Calculations on a (11-20)-oriented RbMgCrBr6 surface in No. 149 (d_slab = 13.3 Å) with optPBE-vdW yield an ionization energy of 6.4 eV.
Calculations on a (1 0 0)-oriented LuBiO3 surface in No. 62 (d_slab = 6.1 Å) with HSE yield a mean nearest-neighbour distance of 2.122 angstrom, a vertical distance between the film's topmost and bottommost nuclei of 4.898 angstrom and a minimum interatomic distance of 2.080 angstrom.
With r²SCAN, we obtain for the neutral Ni vacancy in BaNi2Ga2 in No. 139 (cell size N_atoms = 25) a mean radial displacement of the defect's first coordination shell (positive outward) of 0.241 angstrom and a displacement d_max of the most displaced host atom of 0.713 angstrom.
With HSE, we obtain for a Hf dopant on a vanadium site in karelianite (divanadium trioxide) (1 in every 16 substituted) (remark: doubtful: the cell isn't fully relaxed) a substitutional energy of -1.3 eV.
With GGA-PBEsol, we obtain for a (1 1 0)-oriented Ti3TaCoAl5 surface in No. 99 (d_slab = 7.9 Å) a work function Φ of 4.2 eV.
Calculations on a Cl dopant on an Ag site in silver tetracyanoborate in No. 215 (1 in every 4 substituted) with GGA-PBEsol yield a lattice constant a of 5.736 angstrom, a mean dopant–neighbour distance over the 4 closest atoms of 2.479 angstrom and a ΔV/V (per-atom volumes) of 2.458 %.
With r²SCAN, we obtain for CsKRb2Ca4As4 in I4mm an electron effective mass m* of 0.26 m_e.
With MS-B86bl, we obtain for the neutral Ge vacancy (next to 4 Ge, 1 Nb, 1 Si and 4 W) in NbWGe2Si2 in No. 99 (cell size N_atoms = 24) an average DOS within approximately ±0.4 eV of the Fermi level of 0.401 states/eV per atom.
With GGA-PBEsol, we obtain for Si3Ge2C in No. 36 a compression modulus of 113 GPa.
Calculations on a (10-10)-oriented rhodium monoboride surface in No. 194 (d_slab = 8.7 Å) with DFT-LDA yield a computed band gap of 0.0 eV.
Calculations on the neutral Ga vacancy (site 1 of 2) in CaGa4 in No. 2 (in the gallium-rich limit, using a cell of 25 atoms) with PET-OMAD-S (machine-learned potential) yield a formation enthalpy of 0.6 eV.
Calculations on Zr2TaAu2 in I4/mmm with PET-MAD-S 1.6 (machine-learned potential) yield a V/N of 19 Å^3/atom.
Calculations on Y substituting for Ca in Ca2SiS4 in Fddd (1 in 8) with DFT-LDA (remark: doubtful: it includes the strain energy of another functional's geometry) yield a substitutional energy of 0.9 eV.
Calculations on the neutral O vacancy in Ti8C4NO3 in No. 166 (cell size N_atoms = 32) with GGA-PBEsol yield an average DOS within approximately ±0.4 eV of the Fermi level of 0.369 states/eV per atom.
Calculations on the neutral Te vacancy in Hg4ZnSeTe4 in No. 82 (cell size N_atoms = 30) with r²SCAN (remark: doubtful: the result may have an error that comes from the set-up or the analysis) yield a mean radial displacement of the defect's first coordination shell (positive outward) of -0.255 angstrom.
With r²SCAN, we obtain for RuNi4 in No. 71 an average DOS within approximately ±0.2 eV of the Fermi level of 1.460 states/eV per atom.